crystal; symmetry; case; functional; remark; result
tetragonal VTiO4; I4_1md; +2% axial strain in the [100] direction; DFT-r2SCAN; -; "c-axis lattice parameter 5.828 Å; ρ 4.380 g/cc; mean nearest-neighbor separation 1.854 Å; shortest V nearest-neighbour distance 1.820 Å; maximum distance from V to its first-shell neighbors 2.045 Å"
trigonal Mn2ScCaGe2; P-3m1; ferromagnetic alignment; WC; -; net magnetization 1.02 μB per atom
Cu2NiSn; P4/mmm; -4.5% uniaxial strain along [110]; CHGNet 0.3.0 (machine-learned potential); -; lowest optical-branch frequency at the BZ center (negative for an imaginary mode) 50.98 cm⁻¹
monoclinic HgPbBaO2I2; Cm; -; DFT-r2SCAN; -; average first-shell bond length around the I site 3.848 Å
tetragonal Fe4Co4Mn; I4/mmm; -; DFT-PBEsol; doubtful; "C13 107.0 GPa; C33 299.3 GPa; C44 206.3 GPa; highest spin moment of any atom 1.619 μ_B; Poisson's ratio from the Hill-averaged bulk and shear moduli 0.163; isotropic aggregate V_P 6.323 km/s"
rhombohedral Al4Cu2Ag; R-3m; at 4 gigapascals; DFT-PBEsol; -; density of electronic states g(E) within roughly 0.2 eV on either side of the Fermi level 0.281 states/eV per atom
monoclinic AlCuMgTe3; Cm; -; DFT-PBEsol; doubtful; static ε_r 10.4
L12 Co3Ti; -; +1.5% axial strain in the [111] direction; DFT-r2SCAN; doubtful; net magnetization 0.70 μB per atom
orthorhombic SnFeAg2S4; Fmm2; +2% biaxial strain in (001), no Poisson relaxation; DFT-r2SCAN; -; net magnetization 0.00 μB per atom
hexagonal V4C2SnGe; P-6m2; -; DFT-PBEsol; -; E_form -0.51 eV/atom
hexagonal Ni2Au3Sr; P6/mmm; -; DFT-HSE06; doubtful: the run may have ended in a false, metastable or unconverged electronic or spin state; highest spin moment of any atom 0.686 μ_B
Rb2K2AgAuP2; Pm; -; DFT-PBEsol; -; theoretical band gap 0.98 eV